r2SCAN+U gives cubic Tl4MnPu3O12 (space group Im-3m) a magnetic moment of 0.55 μB per atom.

r²SCAN predicts that orthorhombic ScHfPt4Ge2 (space group Amm2) has an interband contribution to ε_2 at 0.5 eV of 26, an interband contribution to ε_2 at 0.75 eV of 16, an interband contribution to ε_2 at 1 eV of 16, an interband contribution to ε_2 at 1.25 eV of 14, an interband contribution to ε_2 at 1.5 eV of 15 and an interband contribution to ε_2 at 2 eV of 20.

r²SCAN gives trigonal CaAlAtO6 (space group P-31c) a V_zz(Ca) of -1.21 ×10²¹ V/m², a Ca quadrupolar asymmetry parameter η_Q of 0.00, a modulus of the calcium nuclear quadrupole coupling e²Qq/h of 1.19 MHz, a Ca NQR frequency ν_NQR (highest line) of 0.256 MHz, a V_zz(Al) of 0.31 ×10²¹ V/m² and an Al quadrupolar asymmetry parameter η_Q of 0.00.

r2SCAN+rVV10 predicts that orthorhombic ScSAt (space group Pmmn) has a cell volume per atom of 30.8 Å3/atom.

r²SCAN predicts that orthorhombic TiNb2Ir3 (space group Cmmm) has a Ti 3d partial density of states at the Fermi level per eV per Ti atom of 1.43, a Nb 4d partial density of states at the Fermi level per eV per Nb atom of 0.90 and an Ir 5d partial density of states at the Fermi level per eV per Ir atom of 0.40.

r²SCAN predicts that cubic PtCuAgIn (space group F-43m) has a Pt 5d partial density of states at the Fermi level per eV per Pt atom of 0.28, a Cu 3d partial density of states at the Fermi level per eV per Cu atom of 0.11, an Ag 4d partial density of states at the Fermi level per eV per Ag atom of 0.054, an In 5s partial density of states at the Fermi level per eV per In atom of 0.083 and an In 5p partial density of states at the Fermi level per eV per In atom of 0.43.

r²SCAN gives monoclinic CaNiZn11 (space group C2/m) a V_zz(Ca) of -0.93 ×10²¹ V/m², a Ca quadrupolar asymmetry parameter η_Q of 0.30, a modulus of the calcium nuclear quadrupole coupling e²Qq/h of 0.922 MHz and a Ca NQR frequency ν_NQR (highest line) of 0.196 MHz.

r2SCAN+U predicts that orthorhombic MgV2O5 (space group Cmcm) has an elastic stiffness constant C11 of 197 GPa, an elastic stiffness constant C12 of 78.3 GPa, an elastic stiffness constant C13 of 110 GPa, an elastic stiffness constant C22 of 162 GPa, an elastic stiffness constant C23 of 53.6 GPa and an elastic stiffness constant C33 of 175 GPa.

r2SCAN+rVV10 gives monoclinic C18H14F4I2N4 (space group C2/m) a 5p-projected electron count per I site in the occupied bands of 4.8, a VBM-referenced center of mass of the occupied I 5p partial DOS of -1.89 eV, a 2p-projected electron count per F site in the occupied bands of 5.2 and a VBM-referenced center of mass of the occupied F 2p partial DOS of -6.84 eV.

HSE gives cubic Rb4BaU3O12 (space group Im-3m) a calculated bandgap energy of 3.84 eV.

r2SCAN+rVV10 shifted to the HSE06 gap predicts that orthorhombic CsPOS2 (space group Immm) has an optical absorption edge at 1 μm⁻¹ (direct transitions only) of 4.64 eV, a calculated E_onset − E_g of 0.51 eV, an optical absorption edge at 10 μm⁻¹ (direct transitions only) of 4.78 eV, a linear absorption coefficient (direct transitions, 589 nm) of 0.00 per μm and an ideal solar conversion efficiency of a 0.5 micron thick PV cell without phonon-assisted absorption of 0.0 %.

r2SCAN+rVV10 predicts that trigonal Ba3Te2S (space group P-3m1) has a m_h (∥ ab) of 0.67 m₀ and a c-axis hole effective mass of 1.2 m₀.

r2SCAN+rVV10 predicts that monoclinic Ag3AlTe3 (space group P21/c) has a calculated minimum direct band gap with spin-orbit coupling of 1.39 eV.

r²SCAN predicts that monoclinic Ag2Au3Al2 (space group C2/m) has a CIE 1976 lightness of 84, a CIELAB a* of -1, a CIELAB b* of -4 and a C*_ab of 4.

HSE gives monoclinic Al2Si2O7 (space group C2/c) a calculated smallest direct band-gap energy E_g,dir of 7.19 eV and a bandgap calculated with spin–orbit coupling (SOC) of 7.19 eV.

r2SCAN+rVV10 gives orthorhombic CsDyZnS3 (space group Cmcm) (remark: 4f levels left out) an energy above the convex hull of 0.0 meV per atom and a density of 4.75 g cm⁻³.

r²SCAN predicts that hexagonal Hf4CuAlN2 (space group P-6m2) has a 2p-projected electron count per N site in the occupied bands of 4.0 and a nitrogen 2p band centre (filled states only, Fermi level at zero) of -5.58 eV.

r2SCAN+U predicts that monoclinic CeAc(BO3)2 (space group C2/c) has a minimum boron–oxygen bond distance d_min of 1.37 angstrom, a minimum cerium–oxygen bond distance d_min of 2.39 angstrom and a minimum actinium–oxygen bond distance d_min of 2.57 angstrom.

r2SCAN+rVV10 gives cubic Fr2KScI6 (space group Fm-3m) an energy above the convex hull of 32 meV per atom, a density of 4.63 g cm⁻³ and a SOC-corrected formation energy of -1.599 eV per atom.

r²SCAN predicts that triclinic PtScF6 (space group P-1) has an elastic stiffness constant C11 of 49.9 GPa, an elastic stiffness constant C12 of -2.4 GPa, an elastic stiffness constant C13 of 25.3 GPa, an elastic stiffness constant C22 of 40.6 GPa, an elastic stiffness constant C23 of 25.5 GPa and an elastic stiffness constant C33 of 68.1 GPa.

r²SCAN predicts that monoclinic ordered CeSn0.75Si0.25 (space group Pm) has an electronic DOS at the Fermi energy of 0.36 per eV per atom.

r²SCAN gives tetragonal FeRh4In3 (space group P4/mmm) a 5p-projected electron count per In site in the occupied bands of 2.1 and an indium 5p band centre (filled states only, Fermi level at zero) of -4.19 eV.

r2SCAN shifted to the HSE06 gap gives Rb4MgF6 (space group R-3c) a refractive index in the long-wavelength limit of 1.43, an optical permittivity ε_opt of 2.04, a refractive index n (λ = 589 nm) of 1.43, a long-wavelength birefringence of 0.003, a Δn at 589 nm of 0.003 and an Abbe number of 100.

r2SCAN+rVV10 shifted to the HSE06 gap predicts that trigonal NiGa2Se4 (space group P-3m1) has an ordinary refractive index at 589 nm of 3.65 and a n_c(589 nm) of 3.25.

r²SCAN predicts that Ba3MgPt2O9 (space group P63/mmc) has a logarithmic derivative of the magnetic moment with respect to volume of 0.05 and a B of 114 GPa.

r²SCAN predicts that monoclinic Ag4HgGe2S7 (space group Cc) has a G of 14.4 GPa, an elastic modulus of 39.4 GPa, a Poisson's ratio σ of 0.37, a density of 5.24 g cm⁻³, a B of 50.2 GPa and an A_U of 0.23. Measurements on Ag4HgGe2S7 (Cc) find a density of 5.321 g/cm³ (monoclinic, calculated from X-ray cell).

r²SCAN gives AgVAsO6 (space group C2/c) a maximum spin moment within an atomic sphere of 0.43 Bohr magnetons and an energy change from the most favourable altermagnetic order to the most favourable competing order of -10 meV per magnetic atom.

r2SCAN+U gives YCrO3 (space group R-3c) an electron effective mass of 1.20 m₀.

r2SCAN+rVV10 predicts that Tl3Bi3US8 (space group R-3m) has a magnetic moment of 0.00 μB per atom.

r²SCAN predicts that triclinic KAg2GeF8 (space group P-1) has a mean net atomic charge of K from Bader analysis of 0.90 e, a mean net atomic charge of Ag from Bader analysis of 1.05 e, a mean net atomic charge of Ge from Bader analysis of 2.79 e and a mean net atomic charge of F from Bader analysis of -0.72 e.

r2SCAN+rVV10 predicts that BaSr2I6 (space group C2/m) has an effective hole mass for density of states calculations of 1.0 m₀, a valence-band effective DOS at 300 K of 2.7e+19 per cm³ and an energy separation ΔE to the next valence band of 0.27 eV.

r2SCAN+rVV10 predicts that ZrS2IBr (space group P-1) has an effective hole mass for density of states calculations of 3.8 m₀, a valence-band effective DOS at 300 K of 1.9e+20 per cm³ and an energy separation ΔE to the next valence band of 0.29 eV.